DFT results

When the Co3Sc–a-SiO2 interface is calculated with r2SCAN meta-GGA (remark: a learned potential made the glass), the rigid work of separation is 1.993 J m-2.

We ran r²SCAN+rVV10 with HSE06 band edges on the bcc Nb(100)/CdSb-type ZnAs(100) contact (remark: this method failed a lab check: a barrier's change between two metals on one substrate) and found that its barrier height Φ_Bn is 0.69 eV and its barrier height Φ_Bp is 0.22 eV.

We ran r2SCAN meta-GGA on Ba6PdPtIn (P312) and found that its zz component of the Pt electric-field-gradient tensor in its principal axis system is -1.10 ×10²¹ V/m² and its platinum electric field gradient (EFG) asymmetry parameter is 0.00.

When the Y-Y pair (Y_Ge–Y_Ge) in α-quartz GeO2 (P3_121) is calculated with HSE06 hybrid DFT (remark: Y_Ge–Y_Ge(-2) is lower with its parts further apart; Y_Ge–Y_Ge(-2) may not be converged), the total magnetisation (charge state -2) is 0 μB.

We ran r2SCAN meta-GGA on Ca8Pt2Ge (Cm) and found that its zz component of the Pt electric-field-gradient tensor in its principal axis system is -13.1 ×10²¹ V/m² and its platinum electric field gradient (EFG) asymmetry parameter is 0.41.

We ran r²SCAN+rVV10 on Au-197 Moessbauer spectrometry of Ba2AgAuBi2 (P-6m2) and found that its quadrupolar splitting for Au is 3.45 mm/s, its zz component of the Au electric-field-gradient tensor in its principal axis system is 32.5 ×10²¹ V/m² and its gold electric field gradient (EFG) asymmetry parameter is 0.00.

When Sc2Co2Al (Cmmm) is calculated with r²SCAN + spin-orbit coupling, the Sc orbital magnetic moment (spin quantization axis along c) is -0.006 μB.

When Co(O2)F2 (P2/c) is calculated with r²SCAN+U+rVV10, the μ_0M_s is 0.51 T.